compound	space group	theory	r²SCAN bandgap excluding SOC [eV]
orthorhombic RbTlCu2Cl4	No. 23	DFT-r2SCAN	2.80
Ta2CoIrSn2	Pm	DFT-r2SCAN	1.17
orthorhombic La2TeS2	No. 71	DFT-r2SCAN	2.31
C12H17NOZn	P-1	DFT-r2SCAN	2.19